First-principles data

amorphous HfO₂ with 6.7×10¹⁴ OH/cm², reaction O-H* + Hf(NO3)4 → O-Hf(NO3)3* + HNO3 at a full inhibitor layer of acetylacetone (enol) (bound by Hacac + OH* → C5H7O2* + H2O; 3.3 per nm²), in-plane cell area 1.19 nm² by HSE06-D3(BJ)//r2SCAN+rVV10 (remark: not checked against measurements; one patch of a glass that a learned potential made; the inhibitors move aside, over an unknown barrier) -> reaction energy (from the separated reactants to the adsorbed products) 0.06 eV, reaction energy (from the separated reactants to the separated products) 0.74 eV
bare TiN(100), reaction RuCpEt(CO)2 → C9H9O2Ru* + H* (by C-H scission, with the H going to the surface's N; RuCpEt(CO)2 = dicarbonyl(cyclopentadienyl)(ethyl)ruthenium), 1.16 nm² cell by r2SCAN+rVV10 -> length of the new H-N bond in the product 1.03 Å